Calculated properties

monoclinic (P21/c) Hf0.5Zr0.5O2 with C on 1.56% of the anion sites and compensating vacancies on 1.56% of the O sites, stress-free, one quasi-random Hf16Zr16CO62 cell by r2SCAN+rVV10 (remark: not checked against measurements) => mean optical permittivity 4.84
tetragonal (P42/nmc) Hf0.5Zr0.5O2 with S on 1.56% of the anion sites, stress-free, one quasi-random Hf16Zr16O63S cell by HSE06 (remark: not checked against measurements; the tetragonal cell is distorted, and is tetragonal only on average) => mean optical permittivity 4.56
Al-W co-doped m-HfO2 (P21/c), 12.5 cat% Al and 6.25 cat% W, stress-free, one quasi-random Hf26Al4W2O64 cell by r2SCAN (remark: not checked against measurements) => mean optical permittivity 4.53
tetragonal HfO2:Ca,Ta (P42/nmc, 6.25% Ca and 12.5% Ta relative to all cations), stress-free, one quasi-random Hf26Ta4Ca2O64 cell by HSE06 (remark: not checked against measurements; the tetragonal cell is distorted, and is tetragonal only on average) => mean optical permittivity 4.37
N,F-codoped monoclinic Hf0.5Zr0.5O2 (P21/c) with N on 3.12% and F on 3.12% of anion sites, stress-free, one quasi-random Hf16Zr16O60N2F2 cell by r2SCAN+rVV10 (remark: not checked against measurements) => mean optical permittivity 4.76
tetragonal (P42/nmc) ZrO2 with Sr on 6.25% of the cation sites and Ta on 12.5% of the cation sites, stress-free, one quasi-random Zr26Ta4Sr2O64 cell by LDA (remark: not checked against measurements) => mean optical permittivity 5.59
Y,W-codoped polar orthorhombic Hf0.5Zr0.5O2 (Pca2₁) with 6.25% Y and 3.12% W on the cation sites, stress-free, one quasi-random Zr15Hf14Y2WO64 cell by HSE06 (remark: not checked against measurements) => mean optical permittivity 4.56
tetragonal (P42/nmc) HfO2 supercell with 6.25 La atoms per 100 cation sites and 1.56 compensating vacancies per 100 O sites, with the dopants filling consecutive cation planes stacked along [001] of the polar phase, stress-free, Hf30La2O63 cell by PBEsol (remark: not checked against measurements; the tetragonal cell is distorted, and is tetragonal only on average) => mean optical permittivity 5.14